Simulation summary

r2SCAN predicts that YAl in Cmcm, #63 (remark: the magnetic order is undecided) has a site magnetic moment (max.) of 0.15 μ_B, a J_s of 0.09 T and a spin polarization ratio at the Fermi energy (absolute value) of 21 %.